Simulation summary

r2SCAN meta-GGA run on amorphous In-Ga oxide (In:Ga = 1:5), Ga atom (bonded to 4 O; 3.34 Å from the defect) at an O vacancy holding one H (charge +1; as H on metal; the missing O was bonded to 1 In and 2 Ga; nearest metals Ga at 1.7 Å, Ga at 1.8 Å, In at 2.6 Å, Ga at 3.3 Å and In at 3.7 Å) (remark: such values missed their lab check; a learned potential made the glass) finished: gallium-71 quadrupolar coupling C_Q = -15.3 MHz, EFG asymmetry parameter η = 0.35
LAK on r2SCAN geometries run on amorphous gallium zinc oxide with an atomic Ga:Zn ratio of 1:1, Ga atom (bonded to 4 O; 3.86 Å from the defect) at an O vacancy holding one H (charge -1; as H on metal; the missing O was bonded to 1 Ga and 3 Zn; nearest metals Zn at 1.7 Å, Ga at 1.7 Å, Zn at 1.8 Å, Zn at 2.1 Å and Zn at 3.7 Å) (remark: such values missed their lab check; a learned potential made the glass; it may ionize in a larger cell; metals trap two of the electrons) finished: gallium-71 quadrupolar coupling C_Q = -18.7 MHz
LAK on r2SCAN geometries run on amorphous gallium zinc oxide with an atomic Ga:Zn ratio of 5:1, Ga atom (bonded to 4 O; to 5 O without the defect; 3.99 Å from the defect) at an O vacancy (charge +2; the missing O was bonded to 2 Ga and 1 Zn; nearest metals Ga at 1.6 Å, Ga at 2.4 Å, Zn at 2.8 Å, Ga at 3.4 Å and Ga at 3.6 Å) (remark: such values missed their lab check; a learned potential made the glass) finished: gallium-71 quadrupolar coupling C_Q = 32.0 MHz
HSE06 on r2SCAN geometries run on Ga2O3 in the amorphous phase, Ga atom (bonded to 4 O; 3.60 Å from the defect) at an O vacancy (charge 0; the missing O was bonded to 3 Ga; nearest metals Ga at 1.4 Å, Ga at 1.6 Å, Ga at 2.3 Å, Ga at 3.1 Å and Ga at 3.6 Å) (remark: such values missed their lab check; a learned potential made the glass; the sign means little, as η is near 1) finished: gallium-71 quadrupolar coupling C_Q = 18.2 MHz
r2SCAN meta-GGA run on amorphous indium gallium oxide with an atomic In:Ga ratio of 1:2, Ga atom (bonded to 5 O; 3.73 Å from the defect) at interstitial H (charge -1; as a hydroxyl; nearest metals Ga at 2.3 Å, In at 2.5 Å, In at 2.5 Å, In at 2.8 Å and Ga at 3.1 Å) (remark: such values missed their lab check; a learned potential made the glass; metals trap two of the electrons, and in HSE06 such forms are almost never as stable as charge +1; includes a lasting rearrangement of the glass) finished: gallium-71 quadrupolar coupling C_Q = -20.7 MHz, EFG asymmetry parameter η = 0.63